Relaxed structures from a DFT study of Al on Ge's site at the perfect screw dislocation in Ge (Fd-3m)

They can include metastable forms and reference structures, such as a clean host or a free molecule. Learned potentials proposed many of the starting structures, and made any amorphous part.

The defect in the dipole's cell (AlGe575, charge +1), relaxed in r2SCAN:
576
Lattice="21.2816 -19.7002 2.0054 20.7081 19.7002 -2.014 0 0 16.0607" pbc="T T T"
Ge 30.175 10.247 -1.001
Ge 27.838 9.477 -0.776
Ge 13.864 6.903 -0.662
Ge 13.87 9.362 -0.729
Ge 25.525 6.192 -0.565
Ge 16.186 10.206 -0.589
Ge 23.174 10.285 -0.573
Ge 16.185 12.669 -0.555
Ge 25.487 13.591 -0.611
Ge 18.552 6.139 -0.494
Ge 20.866 6.981 -0.483
Ge 20.856 9.444 -0.53
Ge 23.166 12.749 -0.52
Ge 18.499 13.508 -0.479
Ge 18.584 3.678 -0.344
Ge 18.477 15.97 -0.338
Ge 20.782 16.823 -0.317
Ge 20.719 19.28 -0.054
Ge 14.186 -0.474 0.049
Ge 16.443 0.378 -0.032
Ge 40.811 0.403 0
Ge 5.837 0.473 0.084
Ge 30.077 0.514 0.336
Ge 25.764 -3.658 0.412
Ge 14.113 -2.94 0.379
Ge 5.714 2.922 0.375
Ge 36.081 3.638 0.409
Ge 28.079 -2.806 0.547
Ge 33.785 2.757 0.54
Ge 8.045 3.675 0.63
Ge 11.833 -3.877 0.67
Ge 8.045 6.154 0.733
Ge 11.826 -6.298 0.752
Ge 30.467 -6.965 0.868
Ge 31.354 6.965 0.883
Ge 10.36 9.421 1.008
Ge 31.359 9.427 0.956
Ge 9.471 -6.99 1.085
Ge 10.359 6.954 1.09
Ge 32.786 -6.173 1.231
Ge 28.997 6.28 1.221
Ge 12.698 10.188 1.237
Ge 32.774 -3.7 1.301
Ge 28.993 3.861 1.299
Ge 26.677 10.289 1.282
Ge 26.673 12.758 1.344
Ge 7.064 -2.775 1.438
Ge 12.749 2.799 1.403
Ge 15.048 6.106 1.393
Ge 17.36 9.403 1.435
Ge 24.35 9.472 1.417
Ge 15.012 13.484 1.442
Ge 15.067 3.642 1.549
Ge 22.041 6.169 1.531
Ge 17.367 6.94 1.488
Ge 24.358 7.009 1.453
Ge 19.677 10.242 1.477
Ge 19.668 12.704 1.523
Ge 21.981 13.546 1.511
Ge 4.75 -3.639 1.56
Ge 35.102 -2.932 1.582
Ge 26.713 2.92 1.591
Ge 10.752 -0.568 1.677
Ge 19.76 2.858 1.699
Ge 22.066 3.705 1.675
Ge 21.951 16.006 1.661
Ge 35.012 -0.474 1.878
Ge 26.616 0.454 1.925
Ge 17.538 -0.452 2.036
Ge 24.364 -0.396 2.003
Ge 2.292 0.441 1.986
Ge 12.967 0.37 1.965
Ge 19.84 0.401 1.983
Ge 37.32 0.372 1.997
Ge 6.974 -0.339 2.114
Ge 20.041 -16.84 2.28
Ge 22.344 -15.984 2.299
Ge 22.241 -3.695 2.307
Ge 17.595 -2.912 2.283
Ge 24.546 -2.844 2.35
Ge 22.323 -13.523 2.44
Ge 19.96 -6.996 2.447
Ge 15.286 -3.755 2.387
Ge 37.262 2.824 2.363
Ge 4.543 3.743 2.388
Ge 17.663 -12.759 2.484
Ge 24.637 -12.682 2.514
Ge 17.654 -10.298 2.538
Ge 24.637 -10.219 2.549
Ge 19.97 -9.458 2.492
Ge 15.301 -6.215 2.531
Ge 22.273 -6.155 2.456
Ge 15.347 -13.599 2.58
Ge 26.961 -6.915 2.621
Ge 10.623 -2.894 2.617
Ge 12.987 -9.501 2.742
Ge 26.953 -9.375 2.688
Ge 12.988 -7.049 2.746
Ge 29.315 -3.642 2.683
Ge 32.558 3.641 2.662
Ge 29.298 -6.117 2.812
Ge 9.198 3.01 2.763
Ge 32.547 6.108 2.812
Ge 30.079 0.61 2.935
Ge 9.101 0.6 3.048
Ge 30.177 10.263 3.02
Ge 33.984 -7.061 3.232
Ge 8.299 -6.132 3.163
Ge 30.201 3.015 3.224
Ge 11.547 6.115 3.168
Ge 8.313 -3.656 3.283
Ge 31.632 -2.89 3.336
Ge 11.55 3.644 3.315
Ge 27.844 7.024 3.288
Ge 13.865 9.393 3.295
Ge 27.843 9.484 3.273
Ge 13.871 6.928 3.362
Ge 16.188 10.213 3.427
Ge 23.171 10.276 3.44
Ge 25.483 13.578 3.391
Ge 18.544 6.131 3.519
Ge 25.523 6.202 3.459
Ge 20.86 6.974 3.528
Ge 20.853 9.437 3.482
Ge 16.181 12.674 3.461
Ge 23.164 12.739 3.492
Ge 18.495 13.515 3.539
Ge 36.278 -3.755 3.584
Ge 3.545 -2.836 3.627
Ge 16.26 2.817 3.615
Ge 25.542 3.742 3.591
Ge 38.587 -2.913 3.691
Ge 23.236 2.895 3.706
Ge 18.572 3.668 3.668
Ge 18.471 15.977 3.682
Ge 20.776 16.826 3.703
Ge 38.548 -0.453 3.945
Ge 27.961 -0.335 3.873
Ge 3.38 -0.391 3.985
Ge 20.997 -0.419 4.025
Ge 16.305 0.369 3.991
Ge 23.276 0.439 3.997
Ge 33.975 0.371 4.01
Ge 40.844 0.401 3.994
Ge 20.702 19.282 3.992
Ge 13.985 -0.489 4.1
Ge 5.637 0.461 4.064
Ge 23.522 -16.805 4.28
Ge 18.864 -16.028 4.324
Ge 18.766 -3.729 4.307
Ge 21.071 -2.877 4.284
Ge 31.752 -0.563 4.282
Ge 18.791 -6.19 4.448
Ge 25.75 -3.635 4.423
Ge 14.11 -2.939 4.393
Ge 5.712 2.925 4.392
Ge 36.07 3.641 4.434
Ge 18.838 -13.565 4.471
Ge 25.809 -13.499 4.524
Ge 21.153 -12.719 4.458
Ge 21.146 -10.256 4.502
Ge 23.464 -9.413 4.542
Ge 16.477 -7.028 4.526
Ge 23.459 -6.949 4.488
Ge 28.066 -2.774 4.538
Ge 14.168 -12.788 4.633
Ge 16.481 -9.49 4.561
Ge 25.778 -6.105 4.584
Ge 11.777 -3.689 4.647
Ge 33.751 2.797 4.579
Ge 28.129 -12.681 4.697
Ge 14.166 -10.332 4.701
Ge 28.131 -10.224 4.711
Ge 7.99 3.863 4.685
Ge 11.781 -6.17 4.753
Ge 8.001 6.283 4.764
Ge 30.469 -6.98 4.887
Ge 31.359 6.95 4.888
Ge 30.459 -9.442 4.964
Ge 10.364 9.432 5.024
Ge 31.356 9.416 4.966
Ge 9.465 -6.969 5.112
Ge 10.354 6.97 5.099
Ge 32.824 -6.294 5.222
Ge 29.039 6.158 5.246
Ge 32.83 -3.872 5.292
Ge 29.046 3.683 5.348
Ge 12.694 10.21 5.276
Ge 26.658 10.316 5.299
Ge 7.074 -2.816 5.418
Ge 15.048 6.087 5.407
Ge 17.361 9.399 5.449
Ge 24.343 9.473 5.435
Ge 26.656 12.773 5.365
Ge 12.76 2.76 5.45
Ge 22.032 6.173 5.547
Ge 17.367 6.934 5.504
Ge 24.347 7.011 5.471
Ge 19.68 10.24 5.491
Ge 19.673 12.704 5.535
Ge 15.014 13.485 5.465
Ge 21.989 13.549 5.524
Ge 4.755 -3.66 5.561
Ge 35.111 -2.94 5.597
Ge 26.714 2.923 5.603
Ge 15.076 3.619 5.569
Ge 9.069 0.552 5.69
Ge 19.751 2.86 5.711
Ge 22.057 3.712 5.688
Ge 21.962 16.012 5.672
Ge 35.181 -0.476 5.932
Ge 26.824 0.471 5.898
Ge 17.531 -0.456 6.004
Ge 6.855 -0.388 5.979
Ge 24.507 -0.385 6.004
Ge 19.812 0.402 5.975
Ge 37.442 0.371 6.009
Ge 12.848 0.324 6.13
Ge 2.291 0.438 6.056
Ge 20.051 -16.843 6.292
Ge 22.354 -15.992 6.311
Ge 22.252 -3.684 6.326
Ge 17.586 -2.913 6.29
Ge 15.281 -3.759 6.406
Ge 24.563 -2.834 6.377
Ge 37.279 2.817 6.37
Ge 4.541 3.743 6.402
Ge 22.331 -13.531 6.454
Ge 17.66 -12.757 6.503
Ge 24.644 -12.688 6.529
Ge 19.971 -9.453 6.51
Ge 19.964 -6.991 6.466
Ge 15.3 -6.22 6.538
Ge 22.28 -6.147 6.474
Ge 15.342 -13.597 6.606
Ge 17.654 -10.295 6.555
Ge 24.637 -10.228 6.564
Ge 26.955 -6.945 6.63
Ge 9.198 2.877 6.631
Ge 12.98 -9.498 6.727
Ge 26.961 -9.412 6.696
Ge 12.978 -7.037 6.711
Ge 29.274 -3.657 6.673
Ge 32.512 3.633 6.714
Ge 29.278 -6.129 6.821
Ge 10.625 -3.022 6.78
Ge 32.525 6.108 6.835
Ge 31.72 -0.614 6.926
Ge 30.174 10.25 7.031
Ge 10.72 -0.612 7.064
Ge 8.278 -6.127 7.189
Ge 31.626 -3.024 7.219
Ge 11.527 6.11 7.175
Ge 33.975 -7.032 7.294
Ge 8.274 -3.657 7.332
Ge 11.509 3.636 7.297
Ge 27.836 7.032 7.254
Ge 13.871 9.359 7.299
Ge 27.837 9.483 7.257
Ge 30.196 2.879 7.371
Ge 13.865 6.901 7.367
Ge 16.186 10.206 7.441
Ge 25.487 13.591 7.42
Ge 18.552 6.139 7.538
Ge 25.522 6.196 7.466
Ge 20.866 6.981 7.548
Ge 20.856 9.444 7.501
Ge 23.174 10.285 7.458
Ge 16.185 12.669 7.477
Ge 23.167 12.75 7.511
Ge 36.278 -3.757 7.603
Ge 3.567 -2.84 7.633
Ge 16.279 2.825 7.643
Ge 25.539 3.736 7.609
Ge 18.5 13.508 7.551
Ge 38.582 -2.912 7.716
Ge 23.23 2.895 7.712
Ge 18.584 3.679 7.688
Ge 18.477 15.968 7.694
Ge 20.782 16.822 7.713
Ge 33.847 0.313 7.887
Ge 38.533 -0.457 8.008
Ge 3.523 -0.391 8.008
Ge 20.98 -0.419 8.012
Ge 27.85 -0.386 8.023
Ge 16.442 0.378 8.001
Ge 23.28 0.435 7.961
Ge 40.813 0.403 8.032
Ge 20.72 19.279 7.977
Ge 14.185 -0.474 8.081
Ge 5.839 0.473 8.114
Ge 23.517 -16.803 8.307
Ge 18.872 -16.024 8.334
Ge 18.758 -3.724 8.319
Ge 21.065 -2.876 8.296
Ge 30.066 0.554 8.296
Ge 25.757 -3.658 8.442
Ge 14.112 -2.939 8.41
Ge 5.715 2.922 8.406
Ge 36.07 3.616 8.437
Ge 18.843 -13.564 8.483
Ge 25.811 -13.498 8.549
Ge 21.155 -12.72 8.469
Ge 21.147 -10.259 8.515
Ge 16.467 -7.029 8.542
Ge 23.457 -6.956 8.504
Ge 18.783 -6.187 8.462
Ge 16.474 -9.492 8.578
Ge 23.463 -9.418 8.556
Ge 25.776 -6.121 8.598
Ge 28.076 -2.815 8.588
Ge 33.756 2.75 8.564
Ge 14.15 -12.78 8.653
Ge 14.147 -10.31 8.714
Ge 11.833 -3.876 8.701
Ge 8.046 3.675 8.66
Ge 28.123 -12.661 8.763
Ge 28.128 -10.207 8.757
Ge 11.826 -6.297 8.783
Ge 8.045 6.154 8.763
Ge 30.465 -6.967 8.9
Ge 31.355 6.964 8.915
Ge 30.464 -9.434 8.981
Ge 10.36 9.422 9.038
Ge 31.359 9.427 8.986
Ge 9.471 -6.988 9.117
Ge 10.359 6.955 9.12
Ge 28.999 6.275 9.246
Ge 32.781 -6.169 9.253
Ge 28.993 3.855 9.326
Ge 12.698 10.189 9.26
Ge 26.677 10.29 9.316
Ge 32.773 -3.691 9.354
Ge 12.748 2.8 9.434
Ge 15.048 6.106 9.424
Ge 24.349 9.473 9.449
Ge 26.673 12.759 9.376
Ge 7.064 -2.774 9.468
Ge 17.367 6.941 9.519
Ge 24.358 7.01 9.485
Ge 17.36 9.403 9.466
Ge 19.676 10.243 9.508
Ge 15.011 13.486 9.472
Ge 21.98 13.546 9.542
Ge 4.75 -3.639 9.591
Ge 35.107 -2.939 9.615
Ge 26.712 2.918 9.616
Ge 15.067 3.643 9.58
Ge 22.041 6.17 9.563
Ge 19.667 12.704 9.555
Ge 10.751 -0.568 9.709
Ge 19.76 2.859 9.73
Ge 22.067 3.706 9.708
Ge 21.95 16.006 9.691
Ge 34.986 -0.49 9.923
Ge 26.641 0.453 9.948
Ge 24.382 -0.395 10.026
Ge 2.292 0.44 10.016
Ge 12.967 0.371 9.996
Ge 19.84 0.402 10.017
Ge 37.303 0.367 10.017
Ge 17.538 -0.452 10.069
Ge 6.974 -0.339 10.145
Ge 20.041 -16.841 10.312
Ge 22.345 -15.984 10.33
Ge 22.243 -3.695 10.337
Ge 17.595 -2.912 10.315
Ge 15.286 -3.755 10.418
Ge 24.549 -2.843 10.384
Ge 37.254 2.817 10.397
Ge 4.543 3.743 10.418
Ge 22.323 -13.524 10.471
Ge 17.656 -12.769 10.515
Ge 24.636 -12.682 10.545
Ge 19.967 -9.462 10.523
Ge 19.959 -6.999 10.477
Ge 22.272 -6.156 10.486
Ge 15.336 -13.613 10.609
Ge 17.65 -10.304 10.568
Ge 24.637 -10.22 10.58
Ge 15.301 -6.215 10.562
Ge 10.623 -2.893 10.648
Ge 26.953 -9.376 10.719
Ge 26.961 -6.918 10.653
Ge 29.321 -3.648 10.72
Ge 32.551 3.63 10.703
Ge 12.986 -9.502 10.773
Ge 12.988 -7.049 10.777
Ge 29.297 -6.121 10.845
Ge 9.198 3.01 10.794
Ge 32.547 6.1 10.842
Ge 30.127 0.58 10.918
Ge 9.101 0.601 11.079
Ge 30.177 10.261 11.052
Ge 8.299 -6.131 11.195
Ge 30.199 2.988 11.244
Ge 11.546 6.117 11.199
Ge 33.983 -7.06 11.257
Ge 8.313 -3.656 11.315
Ge 11.549 3.645 11.345
Ge 27.85 7.014 11.32
Ge 13.863 9.398 11.323
Ge 27.845 9.476 11.302
Ge 31.631 -2.88 11.375
Ge 13.87 6.931 11.391
Ge 25.482 13.579 11.423
Ge 18.544 6.132 11.55
Ge 25.526 6.199 11.489
Ge 20.852 9.437 11.513
Ge 16.187 10.214 11.457
Ge 23.17 10.277 11.471
Ge 16.178 12.675 11.492
Ge 23.164 12.74 11.523
Ge 36.276 -3.753 11.626
Ge 16.26 2.818 11.646
Ge 25.547 3.739 11.622
Ge 20.86 6.974 11.559
Ge 18.493 13.516 11.569
Ge 38.585 -2.913 11.721
Ge 3.544 -2.836 11.658
Ge 23.24 2.894 11.736
Ge 18.572 3.668 11.698
Ge 18.469 15.978 11.713
Ge 20.774 16.826 11.733
Ge 27.994 -0.339 11.889
Ge 38.537 -0.454 11.972
Ge 3.38 -0.391 12.015
Ge 16.305 0.369 12.022
Ge 23.293 0.437 12.025
Ge 40.836 0.4 12.02
Ge 20.697 19.282 12.02
Ge 13.985 -0.489 12.131
Ge 21.009 -0.419 12.053
Ge 33.937 0.336 12.051
Ge 5.637 0.461 12.095
Ge 23.522 -16.806 12.311
Ge 18.767 -3.729 12.338
Ge 21.074 -2.877 12.315
Ge 18.858 -16.032 12.354
Ge 14.11 -2.939 12.423
Ge 31.706 -0.577 12.351
Ge 5.711 2.925 12.422
Ge 18.834 -13.569 12.502
Ge 21.149 -12.722 12.488
Ge 21.144 -10.258 12.532
Ge 23.459 -6.95 12.518
Ge 18.792 -6.191 12.478
Ge 25.759 -3.635 12.454
Ge 36.056 3.63 12.468
Ge 25.809 -13.5 12.555
Ge 16.48 -9.493 12.592
Ge 23.462 -9.415 12.573
Ge 16.477 -7.03 12.556
Ge 25.778 -6.106 12.616
Ge 28.077 -2.779 12.578
Ge 33.739 2.772 12.618
Ge 14.167 -12.794 12.665
Ge 28.129 -12.683 12.727
Ge 14.166 -10.336 12.731
Ge 28.131 -10.225 12.742
Ge 11.777 -3.69 12.678
Ge 7.989 3.863 12.715
Ge 11.781 -6.17 12.784
Ge 8 6.283 12.795
Ge 30.47 -6.981 12.921
Ge 31.362 6.941 12.921
Ge 30.458 -9.442 12.994
Ge 31.357 9.41 12.996
Ge 9.466 -6.971 13.142
Ge 10.354 6.972 13.13
Ge 10.364 9.433 13.055
Ge 32.827 -6.299 13.246
Ge 32.825 -3.884 13.329
Ge 29.046 6.138 13.275
Ge 12.693 10.212 13.308
Ge 26.66 10.313 13.328
Ge 7.074 -2.816 13.449
Ge 29.057 3.657 13.388
Ge 15.047 6.091 13.437
Ge 26.657 12.77 13.394
Ge 12.759 2.76 13.48
Ge 17.366 6.935 13.534
Ge 24.349 7.009 13.501
Ge 17.36 9.4 13.479
Ge 24.344 9.471 13.464
Ge 19.679 10.241 13.521
Ge 15.012 13.487 13.496
Ge 4.755 -3.66 13.592
Ge 35.1 -2.931 13.632
Ge 26.719 2.917 13.633
Ge 15.075 3.621 13.599
Ge 22.034 6.172 13.577
Ge 19.671 12.705 13.565
Ge 21.988 13.55 13.554
Ge 9.068 0.553 13.721
Ge 19.753 2.86 13.74
Ge 22.06 3.71 13.718
Ge 21.961 16.013 13.702
Ge 26.852 0.468 13.928
Ge 17.534 -0.456 14.032
Ge 35.162 -0.463 13.994
Ge 6.854 -0.387 14.009
Ge 24.528 -0.387 14.033
Ge 19.817 0.401 14.002
Ge 37.429 0.367 14.035
Ge 2.287 0.437 14.085
Ge 12.848 0.325 14.161
Ge 20.047 -16.845 14.322
Ge 22.35 -15.995 14.34
Ge 17.587 -2.913 14.319
Ge 15.281 -3.76 14.436
Ge 22.255 -3.684 14.356
Ge 24.569 -2.836 14.408
Ge 37.275 2.815 14.402
Ge 4.54 3.743 14.432
Ge 22.328 -13.533 14.484
Ge 17.656 -12.762 14.534
Ge 19.97 -9.455 14.541
Ge 19.964 -6.992 14.496
Ge 22.28 -6.148 14.504
Ge 15.338 -13.606 14.638
Ge 24.641 -12.692 14.559
Ge 17.653 -10.298 14.586
Ge 24.634 -10.232 14.594
Ge 15.3 -6.221 14.568
Ge 26.957 -9.418 14.727
Ge 12.978 -7.039 14.741
Ge 26.952 -6.954 14.66
Ge 29.294 -3.668 14.709
Ge 9.198 2.878 14.661
Ge 12.98 -9.502 14.757
Ge 10.625 -3.022 14.81
Ge 32.503 3.615 14.761
Ge 29.27 -6.133 14.853
Ge 32.526 6.094 14.869
Al 31.714 -0.599 14.972
Ge 10.719 -0.612 15.094
Ge 8.278 -6.128 15.219
Ge 31.635 -3.009 15.24
Ge 11.526 6.11 15.205
Ge 33.974 -7.031 15.325
Ge 11.509 3.637 15.328
Ge 27.84 7.024 15.281
Ge 8.273 -3.658 15.362
Ge 30.185 2.841 15.428
Ge 36.275 -3.754 15.632
Ge 25.542 3.732 15.639
Ge 38.579 -2.91 15.747
Ge 3.565 -2.839 15.663
Ge 16.279 2.826 15.671
Ge 23.232 2.893 15.742
Ge 38.53 -0.455 16.035
Ge 3.52 -0.39 16.037
Ge 20.984 -0.419 16.039
Ge 33.82 0.325 15.966
Ge 23.286 0.432 15.987
Ge 27.852 -0.367 16.08
Ge 23.516 -16.803 16.336
Ge 18.759 -3.724 16.349
Ge 21.066 -2.876 16.324
Ge 18.868 -16.025 16.363
Ge 18.843 -13.564 16.513
Ge 21.155 -12.72 16.498
Ge 21.147 -10.259 16.546
Ge 23.457 -6.957 16.535
Ge 18.783 -6.188 16.492
Ge 25.811 -13.498 16.579
Ge 16.474 -9.493 16.608
Ge 23.463 -9.418 16.586
Ge 16.467 -7.03 16.572
Ge 25.776 -6.122 16.626
Ge 14.148 -12.783 16.685
Ge 14.147 -10.313 16.745
Ge 28.123 -12.661 16.794
Ge 28.128 -10.208 16.787
Ge 30.463 -9.432 17.013
